Calculated properties

Within GGA-PBE, AgBa [Cmcm] is found to have a heat of formation of -0.29 eV/atom.
Li2CaSiO4 (lithium calcium silicate) [I-42m] was studied in r²SCAN+rVV10, where its heat of formation equals -2.95 eV/atom.
Within HSE06, HgS2Ta [P-6m2] is found to have a heat of formation of -0.89 eV/atom.
Within r²SCAN, AlP3 [Im-3] is found to have a heat of formation of -0.23 eV/atom.
Within r²SCAN, RhSbAs [P21/c] is found to have a heat of formation of -0.56 eV/atom.
Within HSE06, rhombohedral cesium lead fluoride is found to have a heat of formation of -2.56 eV/atom.
BK2NaP2 [Immm] was studied in r²SCAN, where its heat of formation equals -0.50 eV/atom.
Cu2ZnCl4 [I-42m] was studied in r²SCAN+rVV10, where its heat of formation equals -0.94 eV/atom.